Al_{C} in 4H-SiC (4H host, Al at a hexagonal C site (off-site relaxed, interstitial + vacancy-like), charge +3, 2 unpaired electrons, without free-carrier scattering, 1e20 defects per cm³, averaged over all directions) was studied in PBEsol (partly with r²SCAN force constants) + T-matrix and Boltzmann transport (remark: the same calculation in r2SCAN missed its lab check on dopants that give free carriers; the defect's scattering is probably a little low; leaves out scattering by the defect's spin or reorientation; from a small supercell, whose images affect the defect strongly), where its lattice thermal conductivity (T = 300 K, boundary mean free path Λb = 20 nm) equals 20.2 W/m·K, its lattice thermal conductivity (T = 300 K, boundary mean free path Λb = 100 nm) equals 36.3 W/m·K and its lattice thermal conductivity (T = 300 K, boundary mean free path Λb = 1000 nm) equals 55.6 W/m·K.